Computed values

* CoNi2Ir (Cm): r2SCAN local magnetic moment on Co 2.07 μ_B, local magnetic moment on Ir 0.60 μ_B
* FeCo$_{6}$Ge$_{3}$ (P2$_{1}$/m): r2SCAN local magnetic moment on Fe 3.14 μ_B
* EuOs4Sb12 (Im-3): r2SCAN+rVV10 local magnetic moment on Eu 6.85 μ_B, local magnetic moment on Os -0.13 μ_B
* SrPaCl$_{6}$ (R$\bar{3}$): r2SCAN+rVV10 local magnetic moment on Pa 0.93 μ_B
* La2CuFeO6 (P21/c): r2SCAN+U local magnetic moment on Cu -0.87 μ_B, local magnetic moment on Fe 3.76 μ_B
* CaMg$_{2}$Ni$_{9}$ (R$\bar{3}$m): r2SCAN local magnetic moment on Ca -0.04 μ_B
* MgFe$_{2}$ (P6$_{3}$/mmc): r2SCAN local magnetic moment on Mg -0.16 μ_B
* Sr$_{6}$CaMg (I4/mmm): r2SCAN local magnetic moment on Ca 0.11 μ_B, local magnetic moment on Mg 0.13 μ_B
* NaCaNi (P$\bar{3}$m1): r2SCAN local magnetic moment on Ni 0.22 μ_B
* Ba$_{2}$CaAlSi$_{2}$ (Ibam): r2SCAN local magnetic moment on Ba 0.08 μ_B, local magnetic moment on Ca 0.04 μ_B
* LiBaUTe$_{3}$ (Cmcm): r2SCAN+rVV10 local magnetic moment on U 2.78 μ_B
* CrBrCl2 (C2/m): r2SCAN+U+rVV10 local magnetic moment on Cr 2.77 μ_B, local magnetic moment on Br -0.05 μ_B
* Na$_{2}$Co$_{2}$MnO$_{6}$ (C2/m): r2SCAN+U local magnetic moment on Mn 2.66 μ_B
* MnNi$_{9}$Sb$_{2}$ (P4/mmm): r2SCAN local magnetic moment on Mn 3.66 μ_B
* Tl4PbPu3O12 (Im-3m): r2SCAN local magnetic moment on Pu 1.96 μ_B
* Mg$_{30}$MnAlO$_{32}$ (P4/mmm): r2SCAN+U local magnetic moment on Mn 3.39 μ_B